Simulation summary

Compound	Symmetry	Case	Functional	Volume [Å³/atom]
Y₈Si₅C	#82	-1.2% biaxial strain in the (001) plane	r2SCAN	23